Simulation summary

Formula; Symmetry; Theory; Result
Sr3Ca3GeO8; C2/m; r²SCAN; "maximum zone-centre phonon frequency ω_max of the modelled cell 544.2 1/cm; mixing energy relative to Ca6GeO8 and Sr6GeO8 in the Fm-3m structure 33.00 meV per atom"
BaTeS2; P4mm; PET-OMAD-S (machine-learned potential); maximum zone-centre phonon frequency ω_max of the modelled cell 226.0 1/cm
Ga2Al2GeAs2Se; C2; optB88-vdW; maximum zone-centre phonon frequency ω_max of the modelled cell 363.6 1/cm
TlAgCs2Cl4F2; I4/mmm; SevenNet-l3i5+D3(BJ) (machine-learned potential); maximum zone-centre phonon frequency ω_max of the modelled cell 308.9 1/cm
spinel magnesium gallium oxide; Fd-3m; HSE; maximum zone-centre phonon frequency ω_max of the modelled cell 709.0 1/cm
PbSrO2; P4mm; rVV10; maximum zone-centre phonon frequency ω_max of the modelled cell 405.8 1/cm
ZnKCsSiTe4; I222; HSE; "maximum zone-centre phonon frequency ω_max of the modelled cell 367.6 1/cm; mixing energy relative to Cs2ZnSiTe4 and K2ZnSiTe4 in the I-42m structure 8.504 meV per atom"
Pb3HfO8; Immm; PET-MAD-S 1.6 (machine-learned potential); maximum zone-centre phonon frequency ω_max of the modelled cell 705.4 1/cm
Sn3NbTa2Se6; P-62m; r²SCAN; maximum zone-centre phonon frequency ω_max of the modelled cell 300.5 1/cm
CaSrRbO6I; R3; r²SCAN; "maximum zone-centre phonon frequency ω_max of the modelled cell 723.9 1/cm; mixing energy relative to RbSr2O6I and RbCa2O6I in the R-3 structure 10.88 meV per atom"
PtTiCa2O6; I4/m; GGA-PBEsol; maximum zone-centre phonon frequency ω_max of the modelled cell 810.8 1/cm
HfZrSi2O8; I-4m2; r²SCAN; maximum zone-centre phonon frequency ω_max of the modelled cell 1019 1/cm
ordered Si0.625Ge0.375; P-43m; GGA-PBEsol; maximum zone-centre phonon frequency ω_max of the modelled cell 465.2 1/cm
Rb2PdH4; P42/mnm; GGA-PBEsol; maximum zone-centre phonon frequency ω_max of the modelled cell 1872 1/cm
NbTaAs2P2; P1; r²SCAN; "maximum zone-centre phonon frequency ω_max of the modelled cell 375.5 1/cm; mixing energy relative to TaNbAs4 and TaNbP4 in the Cm structure 20.00 meV per atom"
In3GaS2Se4; P1; r²SCAN; "maximum zone-centre phonon frequency ω_max of the modelled cell 375.1 1/cm; mixing energy relative to Ga2SSe2 and In2SSe2 in the Imm2 structure 2.696 meV per atom"
Al2Na6As3P; Cm; r²SCAN; "maximum zone-centre phonon frequency ω_max of the modelled cell 386.1 1/cm; mixing energy relative to Na3AlAs2 and Na3AlP2 in the Ibam structure 0.729 meV per atom"
Pb3BaSb2O; I4mm; GGA-PBEsol; maximum zone-centre phonon frequency ω_max of the modelled cell 266.0 1/cm
V3Nb3Hf2S12; P1; r²SCAN; "maximum zone-centre phonon frequency ω_max of the modelled cell 427.9 1/cm; mixing energy relative to HfNb3S6 and HfV3S6 in the R-3 structure 7.012 meV per atom"
SnO (tin(II) oxide); Pca21; r2SCAN+rVV10; maximum zone-centre phonon frequency ω_max of the modelled cell 534.3 1/cm
Cd2InZnSr; C2; PET-OMat-S (machine-learned potential); maximum zone-centre phonon frequency ω_max of the modelled cell 173.8 1/cm
Rb2SeCl4IBr; I4mm; GGA-PBEsol; maximum zone-centre phonon frequency ω_max of the modelled cell 264.5 1/cm
InAgTi; F-43m; r²SCAN; maximum zone-centre phonon frequency ω_max of the modelled cell 219.2 1/cm
CrGe2; Fmmm; PET-OMat-S (machine-learned potential); maximum zone-centre phonon frequency ω_max of the modelled cell 262.2 1/cm